PBEsol gives a sheet of PbBr2 (space group P63mc) (4 layers) (remark: doubtful) an E_vac − E_VBM of 6.58 eV.